DFT results

Compound, Functional, Remark, Dissociation energy D_0 [eV]
the gas-phase dissociation SiCl(OMe)⁻ → SiCl + OCH3⁻, ωB97M-V//ωB97X-D3(BJ), not checked against measurements, 3.69